Calculated properties

Task: estimate the r²SCAN+rVV10 result for Sr4AlNbO8 (P21/c).
Answer: magnetic moment 0.00 μB/atom

Task: estimate the HSE result for Li6LaSb3 (R-3m).
Answer: magnetic moment 0.00 μB/atom

Task: estimate the r²SCAN result for Al$_{6}$O$_{3}$N$_{4}$ (#194).
Answer: magnetic moment 0.00 μB/atom

Task: estimate the r²SCAN+rVV10 result for WB$_{2}$S$_{4}$ (#194).
Answer: magnetic moment 0.00 μB/atom

Q: What does vdW-DF3-opt2 give for Hf$_{2}$B$_{2}$As (#166)?
A: The magnetic moment is 0.00 μB/atom.

Task: estimate the r²SCAN+rVV10 result for Hf$_{2}$TeO$_{6}$ (#162).
Answer: magnetic moment 0.00 μB/atom

Q: What does r²SCAN give for HfZr3O8 (P-43m)?
A: The magnetic moment is 0.00 μB/atom.

Task: estimate the revTPSS result for NaMn$_{2}$Ge$_{2}$ (#139).
Answer: magnetic moment 0.00 μB/atom

Q: What does r²SCAN give for Be$_{3}$Al$_{2}$Th$_{3}$O$_{12}$ (#230)?
A: The magnetic moment is 0.00 μB/atom.

Task: estimate the r²SCAN result for LiCu12Al16 (I-43m).
Answer: magnetic moment 0.00 μB/atom

Task: estimate the r²SCAN+U result for FeNbO4 (P21212).
Answer: magnetic moment 0.00 μB/atom

Q: What does r²SCAN+U give for MgNi$_{10}$V$_{2}$O$_{16}$ (#166) (remark: the magnetic order is undecided)?
A: The magnetic moment is 0.28 μB/atom.

Task: estimate the r²SCAN+rVV10 result for HgGe$_{3}$Si$_{4}$As$_{2}$ (#164).
Answer: magnetic moment 0.00 μB/atom

Task: estimate the r²SCAN result for KBaPb$_{2}$Hf$_{2}$TiTaS$_{12}$ (#2).
Answer: magnetic moment 0.00 μB/atom

Q: What does r²SCAN+rVV10 give for zinc monoselenide?
A: The magnetic moment is 0.00 μB/atom.

Q: What does vdW-DF-cx give for TiNb3S8 (P2/m)?
A: The magnetic moment is 0.00 μB/atom.

Task: estimate the GGA-PBEsol result for In$_{2}$Ti$_{9}$N$_{8}$ (#164).
Answer: magnetic moment 0.00 μB/atom

Task: estimate the HSE result for ordered Hf$_{0.5}$Ti$_{0.5}$O$_{2}$ (#13).
Answer: magnetic moment 0.00 μB/atom

Task: estimate the r²SCAN result for Mn2Os3C (P-6m2).
Answer: magnetic moment 0.00 μB/atom

Task: estimate the r²SCAN result for Cs$_{5}$SnP$_{3}$ (#14).
Answer: magnetic moment 0.00 μB/atom

Task: estimate the r²SCAN result for BiSn4PTe4 (C2/m).
Answer: magnetic moment 0.00 μB/atom

Q: What does r²SCAN+rVV10 give for Sr2Pr2As3Br (R-3m) (remark: 4f moments left out)?
A: The magnetic moment is 0.00 μB/atom.

Task: estimate the HSE result for Li$_{3}$Nb$_{5}$O$_{14}$ (#146).
Answer: magnetic moment 0.00 μB/atom

Task: estimate the r²SCAN result for MgTi$_{2}$N$_{3}$ (#12).
Answer: magnetic moment 0.00 μB/atom